{"formula": "orthorhombic Cu₃PdY₄", "sg": "No. 25", "xc": "DFT (r2SCAN)", "ε2 at 3 eV excluding the intraband (Drude) term": 7.0, "ε2 at 5 eV excluding the intraband (Drude) term": 5.6}